Calculated properties

When the reaction CH2CCHC* → CH2C* + CHC* on Ir(111) precovered with 3.9 O per nm² (1.03 nm² cell) is calculated with rev-vdW-DF2 (remark: not checked against measurements), the ΔE_rxn (species adsorbed separately) is 0.53 eV.
We ran r2SCAN+rVV10//rev-vdW-DF2 on H transfer from adsorbed CH₃CHCH₃ to the Mo/Si-terminated tetragonal MoSi₂(110) surface to give CH₃CCH₃* and H* (remark: not checked against measurements) and found that its ΔE_rxn (species adsorbed separately) is 0.03 eV.
When the reaction Si-H + HBr → Si-Br + H2 of one molecule with one Si-H bond in amorphous Si₅₂N₅₆H₁₆ (a model of Si-rich SiN:H at 13 at.% H concentration) (lowest obtained in a survey of bonds of the same type) is calculated with PBE0-D3(BJ) on r2SCAN+rVV10 geometries (remark: the same calculation in r2SCAN+rVV10 missed its lab check on reaction energies; the glass is a bond-switching model), the reaction energy (relative to the gas-phase molecule and pristine glass, by-product in the gas phase, negative if exothermic) is -1.40 eV.
When the reaction N-H* + N-Si(NH2)3* → (N)2Si(NH2)2* + NH3 (condensation; following N-H* + SiCl4 → N-SiCl3* + HCl and then N-SiCl3* + NH3 → N-SiCl2(NH2)* + HCl and then N-SiCl2(NH2)* + NH3 → N-SiCl(NH2)2* + HCl and then N-SiCl(NH2)2* + NH3 → N-Si(NH2)3* + HCl; the grafted Si is bonded to one NH of the surface) on β-Si₃N₄(0001) surface with 6.0 NH₂/nm² and 6.0 NH/nm² (A_cell = 1.50 nm²) is calculated with RPBE//r2SCAN+rVV10 (remark: not checked against measurements), the ΔE_rxn (to separated products) is 0.55 eV.
When the reaction Si-OH + HBr → Si-Br + H2O of one molecule with one Si-OH bond in amorphous SiO2 with one OH group to six Si (modelled as Si36O75H6) (at one 1.62 Å bond picked for a low transition state, with the attacked Si bonded to 4 O, and the leaving O to 1 H and 1 Si at an angle of 124° to the bond) is calculated with r2SCAN+rVV10 (remark: this method missed its lab check on reaction energies; the glass is a bond-switching model), the reaction energy (relative to the gas-phase molecule and pristine glass, by-product in the gas phase, negative if exothermic) is 0.18 eV.
We ran HSE06-D3(BJ)//r2SCAN+rVV10 on the reaction SnH3* → SnH2* + H* (decomposition of an adsorbed fragment; the group's H moves to a surface Ge atom that is bonded to its site, and its Sn atom bonds to a surface Ge atom that is bonded to its site) at neighbouring atoms of two dimers in one row (Ge-SnH3 and Ge-H) on otherwise adsorbate-free Ge(001)-(2×1) (in-plane supercell area 2.56 nm²) (remark: not checked against measurements; a state with two lone dangling bonds may have a lower, spin-polarized form) and found that its energy of the products relative to the reactants is -0.16 eV.
When the dissociation of adsorbed HN(CH₃)₂ to adsorbed N(CH₃)₂ and H on Sc/Si-terminated ScSi(010) (unit cell with c < a < b) is calculated with r2SCAN+rVV10//rev-vdW-DF2 (remark: not checked against measurements), the ΔE_rxn (species adsorbed separately) is -0.38 eV.
When the reaction H2* + Cl* → HCl* + H* on Al/Cu-terminated θ-CuAl2(101) is calculated with rev-vdW-DF2 (remark: not checked against measurements), the ΔE_rxn (species adsorbed separately) is 1.09 eV.
When the reaction Sr-O + H2 → Sr-H + H-O of one molecule with one Sr-O bond in SrTiO₃ with an amorphous structure (one site picked for a low TS, d(Sr–O) = 2.55 Å, CN(attacked Sr) = 8 O, CN(leaving O) = 2 Ti + 2 Sr, angles to the bond at O = 99°, 118°, 155°) is calculated with PBE0-D3(BJ) on r2SCAN+rVV10 geometries (remark: the same calculation in r2SCAN+rVV10 missed its lab check on reaction energies; a learned potential made the glass; other bonds change too; the search is unsure in glasses with a metal; reducing the cations instead may be far more favourable; the attacked bond doesn't fully break), the reaction energy relative to the gas-phase molecule and the pristine glass (negative = exothermic) is 0.04 eV.
We ran optB88-vdW//rev-vdW-DF2 on the surface step Rh(CH₃)(CO)₂* + H* → Rh(CO)₂* + CH₄* on the (100) face of rhodium (remark: this method puts whole depositions too far uphill) and found that its ΔE_rxn (species adsorbed separately) is -0.19 eV.
We ran RPBE//r2SCAN+rVV10 on the reaction O-Ti(OiPr)3* → O-Ti(OH)(OiPr)2* + MeCH=CH2 (alkene elimination; following O-H* + Ti(OiPr)4 → O-Ti(OiPr)3* + iPrOH; the grafted Ti is bonded to one O and one OH of the surface) on hydroxylated anatase TiO2(001), with 4.7 terminal OH per nm² (1.28 nm² cell) (remark: not checked against measurements) and found that its energy of reaction to the separated products is 0.23 eV, its best-site reaction energy, products separated is 0.50 eV, its pre-desorption reaction energy (to adsorbed products) is 0.46 eV and its energy cost of desorbing the gaseous product from the surface is -0.23 eV.
When HCHO(ads) → HCO(ads) + H(ads) on Ru(0001) at a PF₃ precoverage of 2.9 nm⁻² (slab cell with a surface area of 1.02 nm²) is calculated with rev-vdW-DF2 (remark: not checked against measurements), the ΔE_rxn (species adsorbed separately) is -0.36 eV.
We ran rev-vdW-DF2 on the reaction cyclo[CH(SiI2)CHCHCHCH]* → cyclo[CH(SiI)CHCHCHCH]* + I* on Co/Si-terminated CoSi2(110) (remark: not checked against measurements) and found that its ΔE_rxn (species adsorbed separately) is -0.12 eV.
We ran r2SCAN+rVV10 on the etch step (*Si)(*SiF)SiF2 + F2(g) → (*SiF)SiF3 + *SiF (F2 breaking the Si-Si back bond; once the site has reacted with 1 F2) on Si(110), with one F on each top Si atom (1.25 nm² cell) (remark: not checked against measurements) and found that its reaction energy from separated reactants to product is -8.51 eV.
When decomposition of adsorbed CH₂C(CH)CH to adsorbed CH₂CCH and adsorbed CH on Al/Ru-terminated RuAl(110) is calculated with RPBE//rev-vdW-DF2 (remark: not checked against measurements), the ΔE_rxn (species adsorbed separately) is -0.78 eV.
We ran ωB97M-V//r2SCAN+rVV10 on the ligand transfer F* + NbCl5 → Cl* + NbFCl4, which hands Cl to a top Zn atom (originally bonded to 5 F) on ZnF₂(110) (1.65 nm² slab cell) (remark: not checked against measurements; the product has a lower form) and found that its ΔEr from the lowest-energy bound state found to the separated products is 2.01 eV.
We ran rev-vdW-DF2 on the dissociation of adsorbed CHCHCHCHC into adsorbed CCHCHCHC and H on Pt(111) (remark: not checked against measurements) and found that its ΔE_rxn (species adsorbed separately) is -0.16 eV.
We ran rev-vdW-DF2//r2SCAN+rVV10 on the reaction PH3(g) + CH3* → PH2* + CH4(g) (exchange with a surface group; the molecule's H atom bonds to the surface group's C atom, and the rest of the molecule stays on the surface) at a surface Ga atom at the trench's edge on otherwise clean GaAs(001)-β2(2×4) (a neighbouring As bears H, 2.55 nm² cell) (remark: not checked against measurements) and found that its reaction energy from separated reactants to separated products is -0.25 eV, its energy of the separated products relative to the separated reactants, at the best site found is -0.73 eV, its ΔE_rxn from the separated reactants to the adsorbed products, prior to desorption is -0.42 eV and its energy cost of desorbing the gaseous product from the surface is 0.17 eV.
We ran r2SCAN+rVV10//rev-vdW-DF2 on CH₃CCH₂* dissociation to CH₃CCH* and H* on C54-phase TiSi₂(131) with mixed Si/Ti termination (indexed with a < b < c) (remark: not checked against measurements) and found that its ΔE_rxn (species adsorbed separately) is -0.08 eV.
We ran RPBE//r2SCAN+rVV10 on the reaction O-H* + WF6 → O-WF5* + HF (first ligand exchange) on AlN(10-10), with one OH on each top Al and one H on each top N (0.93 nm² cell) (remark: not checked against measurements) and found that its reaction energy from separated reactants to separated products is 0.19 eV, its ΔE_rxn from the separated reactants to the adsorbed products, prior to desorption is -0.02 eV and its energy cost of desorbing the gaseous product from the surface is 0.21 eV.
We ran optB88-vdW//rev-vdW-DF2 on the reaction cyclo[C(CHCH₂)CHCHCHCH]* → cyclo[C(CHCH)CHCHCHCH]* + H* on Al-terminated Ni₂Al₃(101̄1) (remark: not checked against measurements) and found that its ΔE_rxn (species adsorbed separately) is 0.30 eV.
When the reaction of adsorbed Al(CH₃)₃F with adsorbed ZrF₃ to adsorbed Al(CH₃)₂F and adsorbed Zr(CH₃)F₃ on Al-terminated D0₂₃-ZrAl₃(110) is calculated with r2SCAN+rVV10//rev-vdW-DF2 (remark: this method puts whole depositions too far uphill), the ΔE_rxn (species adsorbed separately) is -1.23 eV.
When the reaction Ta-O + HBr → Ta-Br + H-O of one molecule with one Ta-O bond in Ta₂O₅ with an amorphous structure (one scissile bond of 1.89 Å selected for a low-lying transition state, with 5 O around the target Ta and 2 Ta around the leaving O, whose other bond is at 160° to it) is calculated with rev-vdW-DF2 on r2SCAN+rVV10 geometries (remark: the same calculation in r2SCAN+rVV10 missed its lab check on reaction energies; a learned potential made the glass; the search is unsure in glasses with a metal; the molecule splits at another bond first; the attacked bond doesn't fully break), the reaction energy relative to the gas-phase molecule and the pristine glass (negative = exothermic) is 0.39 eV.
When the reaction CoCl2* → CoCl* + Cl* on Al/Co-terminated CoAl(110) precovered with 6.6 Cl per nm² (0.91 nm² cell) is calculated with RPBE//rev-vdW-DF2 (remark: this method puts whole depositions too far uphill), the ΔE_rxn (species adsorbed separately) is 0.11 eV.
When the reaction O-H* + (O)2HfCl2* → (O)3HfCl* + HCl (later ligand exchange; following O-H* + HfCl4 → O-HfCl3* + HCl and then O-H* + O-HfCl3* → (O)2HfCl2* + HCl; the grafted Hf is bonded to two O and one OH of the surface) on hydroxylated α-Al2O3(0001), with 15.3 bridging OH per nm² (1.37 nm² cell) is calculated with ωB97M-V//r2SCAN+rVV10 (remark: not checked against measurements), the best-site reaction energy, products separated is 1.59 eV.
We ran rev-vdW-DF2 on the surface step Al(CH₃)₃(ads) → Al(CH₃)₂(ads) + CH₃(ads) on Al/Ni-terminated NiAl(110) with a preadsorbed PF₃ coverage of 3.2 nm⁻² (slab cell with a surface area of 0.94 nm²) (remark: this method puts whole depositions too far uphill; it may split as it lands) and found that its ΔE_rxn (species adsorbed separately) is -0.44 eV.
When CH₃* + SiH₃* formation from SiH₃CH₃* on the (210) plane of HfSi with a terminating Si layer (unit cell edges b < c < a) is calculated with r2SCAN+rVV10//rev-vdW-DF2 (remark: not checked against measurements), the ΔE_rxn (species adsorbed separately) is 0.51 eV.
When the etch step (*As)2(*AsBr)InBr → the surface without it + InBr(g) (InBr leaving; once the site has reacted with 1 Br2) on InAs(110) at zero adsorbate coverage (1.57 nm² slab cell) is calculated with HSE06-D3(BJ)//r2SCAN+rVV10 (remark: not checked against measurements), the E_rxn to the isolated products is 2.84 eV.
When the reaction AlH(hfac)* → Al(hfac)* + H* on Cu(111) (hfac: hexafluoroacetylacetonate) is calculated with r2SCAN+rVV10//rev-vdW-DF2 (remark: this method puts whole depositions too far uphill), the ΔE_rxn (species adsorbed separately) is -0.07 eV.
We ran rev-vdW-DF2//r2SCAN+rVV10 on the etch step *ZrF2 + *O + HF(g) → *ZrF2-F + *O-H (HF splitting its H-F bond; once the site has reacted with 2 HF) on adsorbate-free monoclinic ZrO₂(001) (A_cell = 1.07 nm²) (remark: not checked against measurements; other bonds change too; the surface is metastable, as it has a lower form) and found that its reaction energy ΔE at the best site identified (product minus isolated reactants) is -1.40 eV.
We ran r2SCAN on r2SCAN+rVV10 geometries on the reaction P-O + H2S → P-SH + H-O of one molecule with one P-O bond in phosphosilicate glass with one P to eight Si (modelled as Si32P4O74) (at one 1.59 Å bond picked for a low transition state and for a low product, with the attacked P bonded to 4 O, and the leaving O to 1 P and 1 Si at an angle of 136° to the bond) (remark: the same calculation in r2SCAN+rVV10 missed its lab check on reaction energies; the glass is a bond-switching model) and found that its reaction energy relative to the gas-phase molecule and the pristine glass (negative = exothermic) is 0.14 eV.
We ran rev-vdW-DF2//r2SCAN+rVV10 on the ligand transfer F* + HCl → Cl* + HF, which hands Cl to a top Al atom (originally bonded to 5 F) on α-AlF₃(011̄2), 5c site (1.92 nm² slab cell) (remark: not checked against measurements; the ligand ends on another atom) and found that its ΔEr from the lowest-energy bound state found to the separated products is 1.43 eV.